DFT results

Ti3NiH4 (P4/mmm, No. 123), element: H
functional: a learned potential, harmonic, on a structure that the potential relaxed and DFT didn't
minimum optical mode frequency at Γ from a machine-learning force field (MLFF, imaginary modes negative): 142 cm-1
ML-potential frequency of the top Gamma-point phonon excluding the LO shift: 1392 cm-1
lowest vibrational wavenumber among modes that double the unit cell (machine-learned force field, negative when imaginary): -40 cm-1
wavenumber of the largest imaginary mode from a machine-learned force field (written as negative, 0 if absent): -51 cm-1
maximum phonon frequency (machine-learning potential): 1417 cm-1

antifluorite K2S, element: K
functional: a learned potential, harmonic, on a structure that the potential relaxed and DFT didn't
minimum optical mode frequency at Γ from a machine-learning force field (MLFF, imaginary modes negative): 133 cm-1
ML-potential frequency of the top Gamma-point phonon excluding the LO shift: 178 cm-1
lowest vibrational wavenumber among modes that double the unit cell (machine-learned force field, negative when imaginary): 69 cm-1
wavenumber of the largest imaginary mode from a machine-learned force field (written as negative, 0 if absent): 0 cm-1
maximum phonon frequency (machine-learning potential): 234 cm-1
average phonon frequency from a machine-learning interatomic potential: 132 cm-1

LiCa3AsO6 (R-3c, No. 167), element: Ca
functional: a learned potential, harmonic, on a structure that the potential relaxed and DFT didn't
minimum optical mode frequency at Γ from a machine-learning force field (MLFF, imaginary modes negative): 171 cm-1
ML-potential frequency of the top Gamma-point phonon excluding the LO shift: 726 cm-1
lowest vibrational wavenumber among modes that double the unit cell (machine-learned force field, negative when imaginary): 110 cm-1
wavenumber of the largest imaginary mode from a machine-learned force field (written as negative, 0 if absent): 0 cm-1
maximum phonon frequency (machine-learning potential): 756 cm-1
average phonon frequency from a machine-learning interatomic potential: 368 cm-1

BaIn2Te2 (P-3m1, No. 164), element: Ba
functional: PET-MAD, harmonic (on a structure that the potential relaxed and DFT didn't)
minimum optical mode frequency at Γ from a machine-learning force field (MLFF, imaginary modes negative): 38 cm-1
ML-potential frequency of the top Gamma-point phonon excluding the LO shift: 119 cm-1
lowest vibrational wavenumber among modes that double the unit cell (machine-learned force field, negative when imaginary): 12 cm-1
wavenumber of the largest imaginary mode from a machine-learned force field (written as negative, 0 if absent): 0 cm-1
maximum phonon frequency (machine-learning potential): 135 cm-1
average phonon frequency from a machine-learning interatomic potential: 73 cm-1